Simulation summary

According to PBE+D3(BJ), ReWSe4 (space group P-6m2) has a net magnetization of 0.1 μB per atom.
At the PBE+D3 level, GaAl2PAs2 (space group Cm) shows a mh* (harmonic average over directions) of 0.223 m_e.
At the GGA-PBE level, Cu4SbAs (space group P4mm) shows a V/N of 16 Å3/atom.
At the PBE+D3(BJ) level, In2SeS (space group P-6m2) shows an average electron effective mass of 0.10 m_e.
According to LDA, SiGe (space group Pmm2) has a shear modulus (VRH average) of 61.69 GPa, a Young's modulus (Voigt–Reuss–Hill average) of 149.2 GPa, a Poisson's ratio (Voigt–Reuss–Hill average) of 0.209, an empirically predicted hardness HV of 9.315 GPa and a longitudinal sound speed in the polycrystalline material of 6.432 km/s.
At the r²SCAN level, Zr3HfO8 (space group P-43m) shows an E_form of -3.8 eV/atom.
According to rVV10, YPbNI2 (space group P-6m2) has a volumetric mass density of 6.233 g/cc, an average nearest-neighbour interatomic distance of 2.831 Å, an a-axis length of 3.954 Å, a lattice parameter c of 11.10 Å and an average N-site bond length (3 nearest neighbors) of 2.283 Å.
According to PBE+D4, barium metal (Ba) (space group Im-3m) has an electronic DOS in a window of about ±0.2 eV centered on the Fermi energy of 1.074 states/eV per atom, an average Fermi velocity of 3.508 10⁵ m/s, an elastic tensor component C11 of 8.15 GPa, an elastic tensor component C12 of 8.07 GPa and an elastic tensor component C44 of 10.08 GPa. When Ba (Im-3m) is measured, the C11 is 12.6 GPa (single crystal), the C12 is 8 GPa (single crystal) and the C44 is 9.5 GPa (single crystal).
At the PBE+D3(BJ) level, Te3O4 (space group Pmmm) shows a V/N of 22 Å3/atom.
According to r²SCAN, gamma-Si3N4 (space group Fd-3m) has an average electron effective mass of 0.38 m_e. Measurements on Si3N4 (amorphous) find an electron mass of 0.5 m_e (film, approximate value).
According to r²SCAN, BaSrZr2O6 (space group Amm2) (+1.2% uniaxial deformation along [001]) (remark: doubtful) has a mh* (harmonic average over directions) of 1.347 m_e.
At the r²SCAN level, Ni3Sn2Bi2 (space group Cm) (ε = +2% along [100], all other strain components zero) shows an electronic DOS in a window of about ±0.2 eV centered on the Fermi energy of 0.504 states/eV per atom.
At the GGA-PBE level, a sheet of CrNbS4 (remark: not the ground state) shows a net magnetization of 0.5 μB per atom.
According to vdW-DF-cx, tetragonal barium dioxide (space group I4/mmm) (+2% biaxial strain in (110), no Poisson relaxation) has a ΔE vs. the undeformed cell of 6.947 meV atom⁻¹ and a ⟨σ∥⟩ (tension positive) of 3.160 GPa.
At the GGA-PBEsol level, BN (space group F-43m) shows an energy difference ΔE with respect to the wurtzite phase of -17.02 meV atom⁻¹.
At the SevenNet-l3i5 (machine-learned potential) level, LaCuO3 (space group R-3c) shows an E_form of -2.0 eV/atom.
According to GGA-PBEsol, K3NaCr2O8 (space group P-3m1) has a theoretical band gap Eg of 2.9 eV.
At the r²SCAN level, LiAg3 (space group Pm-3m) shows a V/N of 17 Å3/atom.
At the GGA-PBEsol level, HfTiNbN3 (space group P-3m1) (ordered P-3m1 structure with 33% unlike-atom pairs) shows an electronic DOS in a window of about ±0.4 eV centered on the Fermi energy of 0.397 states/eV per atom and a relative energy E_rel (reference: P3m1 ordering) of 0.602 meV atom⁻¹.
At the GGA-PBEsol level, ThCo3 (space group R-3m) (under biaxial strain of +0.5% in the (0001) plane) shows a V/N of 14 Å3/atom.
At the SevenNet-l3i5 (machine-learned potential) level, KLaZr2O6 (space group P4/mmm) shows an elastic tensor component C44 of 61.02 GPa, a Poisson's ratio (Voigt–Reuss–Hill average) of 0.285, a longitudinal sound speed in the polycrystalline material of 7.040 km/s, an isotropic aggregate VS of 3.860 km/s and a Debye temperature derived from elastic moduli of 524.5 K.
According to TASK, In2Ga2AlN5 (space group C2221) (-0.5% uniaxial deformation along [010]) has an average electron effective mass of 0.16 m_e.
According to GGA-PBE, a 2D sheet of Hg6Si2O7 (+2.4% uniaxial strain along the shortest lattice vector, other dimensions fixed) has an average nearest-neighbour interatomic distance of 1.839 Å, a thickness between the outermost atoms of 4.382 Å, a minimum distance from Hg to its nearest neighbors of 2.105 Å and a longest Hg–neighbour distance in the first coordination sphere of 2.154 Å.
According to PBE0, half-Heusler ZrPtSn has a theoretical band gap Eg of 2.0 eV.